Calculated properties

Crystal  Functional  Remark  Migration barrier of the pair of substitutional Ni and a vacancy on Cu sites (along [310]) [eV]  Migration barrier of the pair of substitutional Ni and a vacancy on Cu sites (along [-130]) [eV]
Ni diffusion along the Σ5 (001) twist grain boundary in fcc Cu  DFT-PBEsol  the same calculation in r2SCAN missed its lab check  0.45  0.46